First-principles data

compound, system, theory, remark, result
"Si(100)-(2×1), with one H on each dimer atom", "etch step (*Si)2(*SiH)SnF + HF(g) + H2O(g) → (*Si)(*SiH)SnF2 + *SiH + H2O(g) (HF breaking the Sn-Si back bond, with H2O as the proton's relay; Sn in place of the reacting Si atom), 1.18 nm² cell", ωB97M-V//r²SCAN+rVV10, not checked against measurements, "E_ads of both molecules together before reaction (negative if bound) -1.07 eV; ΔE (separated reactants → separated products) -0.03 eV; reaction energy from the separated reactants to the adsorbed products, before desorption -0.58 eV; energy change on desorption of the gaseous product 0.55 eV"
"OH-terminated a-SiO2, 4.1 OH/nm²", "etch step (*O)3Si(OH) + HF(g) + HF(g) → (*O)2SiF(OH) + *OH + HF(g) (HF breaking the Si-O back bond, with a second HF as the proton's relay), one Si at the site coordinated before the step to O at 1.59, 1.61, 1.64 and 1.65 Å, 1.45 nm² simulation cell", rev-vdW-DF2//r²SCAN+rVV10, "not checked against measurements; one patch of a glass that a learned potential made; one site of one small amorphous model; the surface is metastable, as it has a lower form", "E_ads of both molecules together before reaction (negative if bound) -1.25 eV; ΔE (separated reactants → separated products) -0.08 eV; energy of reaction at the most favorable site found, from isolated reactants to desorbed products -1.34 eV; reaction energy from the separated reactants to the adsorbed products, before desorption -0.38 eV"
"β-Si3N4(0001) (NH2: 6.0 nm⁻², NH: 6.0 nm⁻²)", "etch step (*N)2(*NH)Hf(NH2) + HF(g) + H2O(g) → (*N)2(*NH)HfF + H2O(g) + NH3(g) (HF replacing NH2, with H2O as the proton's relay; Hf in place of the reacting Si atom; the site also has a dative bond to *NH), lateral cell size: 1.50 nm²", rev-vdW-DF2//r²SCAN+rVV10, "not checked against measurements; a lower adsorbed state, with the proton already passed, may exist", energy of co-adsorption of both molecules prior to reaction (exothermic negative) -1.22 eV